crystal & system & functional & result \\
\hline
gaseous SbOBr2⁻ & singlet, anion of: dibromooxoantimony & ωB97X-D3(BJ) & distance between Sb and O 1.811 Å; Sb–Br interatomic distance (central atom to ligand) 2.618 Å; angle Br-Sb-Br 95 deg; smallest bromine–antimony–oxygen angle 103 deg; maximum Br–Sb–O valence angle 104 deg \\
gaseous Sb(OMe) & name: methoxoantimony & ωB97X-D3(BJ) & distance between Sb and O 1.955 Å \\
gaseous Sb(OEt)⁺ & doublet, cation of: ethoxoantimony & ωB97X-D3(BJ) & distance between Sb and O 1.858 Å \\
first transition state in the aqueous cleavage of the Sb-O bond of Sb(OH)2-OSb(OH)2 (a cluster model of the native oxide of a III-V compound of Sb) by water & 3 further explicit waters, in pure water, associative path; at this point: Sb-O forms & B3LYP-D4/C-PCM & Sb-O bond distance (bond to the leaving group) 2.010 Å; modulus of the imaginary frequency ωi 77 cm^-1; interatomic distance r(Sb-O) for the developing bond 3.130 Å; angle between the forming bond and the leaving-group bond 80 deg \\
gaseous SbOBr⁻ & doublet, anion of: bromooxoantimony & ωB97X-D3(BJ) & distance between Sb and O 1.836 Å; distance between Sb and Br 2.660 Å; Br–Sb–O angle 105 deg \\